First-principles data

When Al(hfac)I adsorbed on Al/Cu-terminated θ-CuAl2(101) (hfac: hexafluoroacetylacetonate) is calculated with r2SCAN+rVV10//rev-vdW-DF2 (remark: the same calculation in rev-vdW-DF2 missed its lab check), the energy of formation with respect to Al(s), HI(g), H2O(g), CH4(g), HF(g) and H2(g) is 5.69 eV.

We ran r²SCAN on C interstitial near the amorphous Al2O3/amorphous InGaZn4O7 interface (2.0 Å into the amorphous Al2O3 from interface 2, bonded to 1 Al + 2 O at charge +2, bonded to 2 Al + 1 O at charge 0, Fermi level at the VBM of amorphous InGaZn4O7, against graphite) (remark: one site in one model; includes a wider rearrangement of the stack; not converged with the cell's size; not checked against measurements) and found that its E_form(q = +2) is 0.59 eV.

We ran r²SCAN on O interstitial near the amorphous HfO2/amorphous Al2O3 interface (located 3.1 Å from interface 1 within a-HfO2, at q = +2 bonded to 2 Hf + 1 O, at q = -2 bonded to 3 Hf, EF at the amorphous HfO2 VBM, vs molecular O2) (remark: one site in one model; not checked against measurements) and found that its E_form(q = +1) is 0.71 eV.

When an interstitial O2 molecule in amorphous In-Ga oxide (In:Ga = 1:5) (at a site beside a void where it rests at charge 0 as a triplet O2 molecule, with O bonded to no metal, and O bonded to no metal, Fermi level at the conduction band minimum, against O2 gas) is calculated with HSE06 (relaxed in HSE06) (remark: a learned potential made the glass; not checked against measurements, and a related check on crystals missed; without dispersion; one site in one model), the E_form, charge state 0 is 0.69 eV, the E_form, charge state -1 is 0.17 eV and the E_form, charge state -2 is -0.81 eV.

We ran r2SCAN+rVV10//rev-vdW-DF2 on Al(CH3CH(CH2)CH3)/RuAl(110) (Al/Ru-terminated) (remark: the same calculation in rev-vdW-DF2 missed its lab check; the slab's lower magnetic state isn't used) and found that its formation energy with Al(s), CH4(g) and H2(g) as reference states is 1.02 eV.

We ran HISS on near-interface Ga vacancy in a pseudomorphic Al0.5Ga0.5N/GaN(0001) heterostructure (1.0 Å into the Al0.5Ga0.5N from interface 2, the N face, (000-1), of GaN against Al0.5Ga0.5N, at a site bonded to 4 N, Fermi level at the VBM of GaN, against α-Ga) (remark: one site in one model; the defect moves or rebonds away from this site; a hybrid's energy for a metal is a doubtful reference; not checked against measurements) and found that its E_form(q = +4) is 5.16 eV, its E_form(q = +3) is 5.53 eV and its E_form(q = +2) is 6.78 eV.

We ran r2SCAN+rVV10//rev-vdW-DF2 on adsorbed CH2CH(CH2)NC(CH2)NC(CH2)CH2 on Ni–Si-terminated NiSi(010) (lattice constants ordered b < a < c) (remark: the same calculation in rev-vdW-DF2 missed its lab check) and found that its ΔE_form with CH4, NH3 and H2 gases as the energy reference is 6.87 eV.

We ran HSE06 on O vacancy in the vicinity of the a-In2O3/a-HfO2 interface (in a-In2O3 3.7 Å from interface 1, at a site bound to 3 In, Fermi energy at the a-In2O3 valence-band edge, against the isolated O2 molecule) (remark: one site in one model; not checked against measurements) and found that its E_form(q = +1) is 1.29 eV and its E_form(q = 0) is 2.97 eV.

When a Ge vacancy defect near the (001) Ge/SiO2 interface (in Ge, 3.4 Å from interface 1, site coordinated by 4 Ge, EF at the Ge VBM, chemical potential referenced to Ge) is calculated with HSE06 (remark: one site in one model; not converged with the cell's size; not checked against measurements), the E_form(q = +1) is 3.47 eV, the E_form(q = -1) is 3.17 eV, the E_form(q = -2) is 3.35 eV and the E_form(q = -3) is 4.14 eV.

We ran optB88-vdW//rev-vdW-DF2 on SiHCl2 on Si-terminated Mo3Si(110) with 5.9 I atoms per nm² preadsorbed (slab cell with a surface area of 1.35 nm²) (remark: the same calculation in rev-vdW-DF2 missed its lab check on clean surfaces; an adsorbed state may be short-lived) and found that its ΔE_form with HCl, SiH4 and H2 gases as the energy reference is -0.94 eV and its change in adsorption energy relative to the clean surface (positive = weaker binding) is 1.90 eV.

When H interstitial (H_i) near the interface, o-HfO2(100) on a-SiO2 (4.0 Å into the orthorhombic HfO2 from interface 2, bonded to 1 O at charge +1, bonded to 3 Hf at charge -2, Fermi level at the VBM of orthorhombic HfO2, against H2 molecules) is calculated with r²SCAN (remark: one site in one model; not checked against measurements), the E_form(q = +1) is -1.89 eV and the E_form(q = -1) is 4.03 eV.

We ran RPBE//rev-vdW-DF2 on CH adsorbed on Ir(211) precovered with 5.5 O per nm² (1.09 nm² cell) (remark: the same calculation in rev-vdW-DF2 missed its lab check on clean surfaces) and found that its formation energy referenced to gas-phase CH4 and H2 is 0.79 eV and its change in adsorption energy relative to the clean surface (positive = weaker binding) is -0.02 eV.

We ran HSE06 on a Si vacancy defect near the (001) Si/Al2O3 interface (0.4 Å into the Si from interface 2, the lower (001) face of Si against Al2O3, at a site bonded to 2 O + 2 Si, Fermi level at the VBM of Si, against Si) (remark: one site in one model; includes a wider rearrangement of the stack; the carrier is trapped on other atoms nearby; its rebonding leaves an atom further out short of a bond; not converged with the cell's size; not checked against measurements) and found that its E_form(q = +1) is 3.37 eV.

We ran r2SCAN+rVV10//rev-vdW-DF2 on SiH3 adsorbed on the F-precovered Si-terminated C54-TiSi2(111) surface (15.4 F/nm²) (slab cell with a surface area of 1.36 nm²) (remark: the same calculation in rev-vdW-DF2 missed its lab check on clean surfaces; the surface itself rearranges; the layer rearranges into a lower form than its reference; the layer has a lower arrangement that the search missed; may include a further rebuilding of the surface) and found that its formation energy referenced to gas-phase SiH4 and H2 is 0.69 eV and its change in adsorption energy relative to the clean surface (positive = weaker binding) is 1.11 eV.

When an O vacancy holding one H in amorphous In-W oxide (In:W = 5:1) (mean over 3 sites with 2 In around the site, Fermi level at the conduction band minimum, against ½O2 and ½H2) is calculated with HSE06 (remark: a learned potential made the glass; not checked against measurements; single trapped electrons weren't searched, and may be lower in hybrids; some of its traps are shallow in r2SCAN, and may ionise in a larger cell), the E_form, charge state -1 is 4.30 eV.

We ran optB88-vdW//rev-vdW-DF2 on Al(N(CH3)2)(dmap) adsorbed on Al-terminated NiAl(100) (dmap: 1-dimethylamino-2-propoxide) (remark: the same calculation in rev-vdW-DF2 missed its lab check) and found that its formation energy referenced to solid Al and gas-phase CH4, H2O, NH3 and H2 is 1.72 eV.

When the SiH3SiH2SiH2 adsorbate on a tetragonal MoSi2(112) slab with Si termination and a pre-existing Cl adlayer of 8.1 atoms nm⁻² (slab cell with a surface area of 1.24 nm²) is calculated with rev-vdW-DF2 (remark: this method missed its lab check on clean surfaces; the surface itself rearranges; the layer rearranges into a higher form than its reference, and a lower one may exist; the layer has a lower arrangement that the search missed; may include a further rebuilding of the surface), the formation energy referenced to gas-phase SiH4 and H2 is 0.24 eV and the change in adsorption energy relative to the clean surface (positive = weaker binding) is 1.26 eV.

When Cl-precovered Ru(0001) (5.9 Cl per nm²) with adsorbed CH2OH (slab cell with a surface area of 1.02 nm²) is calculated with optB88-vdW//rev-vdW-DF2 (remark: the same calculation in rev-vdW-DF2 missed its lab check on clean surfaces), the ΔE_form with CH4, H2O and H2 gases as the energy reference is 0.82 eV and the change in adsorption energy relative to the clean surface (positive = weaker binding) is -0.01 eV.

When CH3CNC(CH2)CH2/CoSi2(110) with mixed Co/Si termination is calculated with r2SCAN+rVV10//rev-vdW-DF2 (remark: the same calculation in rev-vdW-DF2 missed its lab check; the surface itself rearranges), the ΔE_form with CH4, NH3 and H2 gases as the energy reference is 4.93 eV.

We ran HSE06 on an extra oxygen atom in an interstitial position near the boundary between HfO2/SiO2 and the (001) face of Si0.75Ge0.25 strained to match silicon (0.0 Å into the Si0.75Ge0.25 from interface 1, the upper (001) face of Si0.75Ge0.25 against SiO2, bonded to 2 Si at charge 0, bonded to 2 Si at charge -2, Fermi level at the VBM of Si0.75Ge0.25, against O2 molecules) (remark: one site in one model; its rebonding leaves an atom further out short of a bond; not converged with the cell's size; not checked against measurements) and found that its E_form(q = -1) is -0.85 eV.

We ran HISS on O vacancy in the vicinity of the a-HfO2/a-La2O3 interface (a-HfO2 side, 3.2 Å from interface 1, site with 4 Hf nearest neighbors, Fermi level at the valence band maximum of a-La2O3, O2 molecule reference) (remark: one site in one model; not checked against measurements) and found that its E_form(q = +1) is 2.58 eV and its E_form(q = 0) is 6.46 eV.

We ran r2SCAN+rVV10//rev-vdW-DF2 on the Ir(CO) adsorbate on the IrAl(110) slab with mixed Al–Ir termination and a pre-existing adlayer of 6.8 Al(CH3) units per nm² (slab cell with a surface area of 1.02 nm²) (remark: the same calculation in rev-vdW-DF2 missed its lab check on clean surfaces) and found that its ΔEf [Ir(s), CH4(g), H2O(g), H2(g) reference] is -0.09 eV and its change in adsorption energy relative to the clean surface (positive = weaker binding) is -2.42 eV.

When interstitial C near the interface of nitrided SiO2 on 4H-SiC(11-20) (0.9 Å into the 4H-SiC from interface 2, bonded to 1 O at charge +2, bonded to 1 N + 3 Si at charge -2, Fermi level at the VBM of 4H-SiC, against graphite) is calculated with HISS (remark: one site in one model; not converged with the cell's size; its depth differs with its charge; not checked against measurements), the E_form(q = +2) is 3.29 eV.

We ran HISS on interstitial Cl in amorphous In-Ga-Zn oxide (In:Ga:Zn = 5:1:3) (at a site where it rests at charge -1 as a chloride ion, with Cl bonded to In at 2.75 Å, In at 2.77 Å, In at 2.81 Å, Fermi level at the conduction band minimum, against ½Cl2) (remark: a learned potential made the glass; not checked against measurements; one site in one model; includes a lasting rearrangement of the glass) and found that its E_form, charge state -1 is -2.15 eV.

When SiHCl2 adsorbed on Si-terminated PtSi(011) (axes b < a < c) precovered with 3.8 CH3 per nm² (1.58 nm² cell) is calculated with rev-vdW-DF2 (remark: this method missed its lab check on clean surfaces), the ΔE_form with HCl, SiH4 and H2 gases as the energy reference is -2.66 eV and the change in adsorption energy relative to the clean surface (positive = weaker binding) is -0.03 eV.

When interstitial H near the interface of SiO2 on GaN(1-100) (0.1 Å into the amorphous SiO2 from interface 1, bonded to 1 O at charge +1, bonded to 1 Si at charge -1, Fermi level at the VBM of GaN, against H2 molecules) is calculated with r²SCAN (remark: one site in one model; the H stays a proton, with its electrons on the stack's own atoms; not checked against measurements), the E_form(q = 0) is 0.81 eV.

We ran optB88-vdW//rev-vdW-DF2 on RhO adsorbed on the Rh (100) facet (remark: the same calculation in rev-vdW-DF2 missed its lab check) and found that its formation energy with Rh(s), H2O(g) and H2(g) as reference states is 1.09 eV.

We ran rev-vdW-DF2 on CH3CO on δ-Ni2Si(100) in the b < a < c setting, Ni-terminated, precovered with Si (15.3 nm⁻²) (slab cell with a surface area of 1.05 nm²) (remark: this method missed its lab check on clean surfaces; the surface itself rearranges) and found that its ΔE_form with CH4, H2O and H2 gases as the energy reference is 1.24 eV and its change in adsorption energy relative to the clean surface (positive = weaker binding) is -0.40 eV.

When cyclo[CCHCHCHCHCH] adsorbed on Ru/Si-terminated CsCl-type RuSi(110) precovered with 14.4 Si per nm² (0.97 nm² cell) is calculated with RPBE//rev-vdW-DF2 (remark: the same calculation in rev-vdW-DF2 missed its lab check on clean surfaces; the surface itself rearranges), the formation energy referenced to gas-phase CH4 and H2 is 7.18 eV and the change in adsorption energy relative to the clean surface (positive = weaker binding) is -0.97 eV.

When a vacant Ge site near the interface between a SiO2 layer and the underlying Si0.75Ge0.25(001) held at the in-plane lattice constant of Si (6.1 Å deep on the Si0.75Ge0.25 side of interface 2, site with 1 Ge and 3 Si bonds, EF = E_VBM(Si0.75Ge0.25), μ from Ge) is calculated with r²SCAN (remark: one site in one model; a nearby site is lower; a lower state of another sort isn't counted; not converged with the cell's size; not checked against measurements), the E_form(q = -1) is 3.87 eV and the E_form(q = -2) is 4.48 eV.

When Br-precovered Mo(321) (7.2 Br per nm²) with adsorbed BH2 (slab cell with a surface area of 1.11 nm²) is calculated with r2SCAN+rVV10//rev-vdW-DF2 (remark: the same calculation in rev-vdW-DF2 missed its lab check on clean surfaces), the formation energy referenced to gas-phase BH3 and H2 is -2.38 eV and the change in adsorption energy relative to the clean surface (positive = weaker binding) is 0.58 eV.

We ran HISS on a vacant O site near the interface of the HfO2/SiO2 stack on the (110) face of Si (0.3 Å into the amorphous SiO2 from interface 2, the first interface of SiO2 with HfO2, at a site bonded to 1 Hf + 1 Si, Fermi level at the VBM of Si, against O2 molecules) (remark: one site in one model; includes a wider rearrangement of the stack; not checked against measurements) and found that its E_form(q = +1) is 5.06 eV.